Computed values

NaAgZnCdIn$_2$S$_6$ in Pm, No. 6
functional: DFT-HSE06
remark: doubtful: it includes the strain energy of another functional's geometry
formation energy referenced to the Pm phases of NaAgCd$_2$In$_2$S$_6$ and NaAgZn$_2$In$_2$S$_6$: 0.342 meV atom⁻¹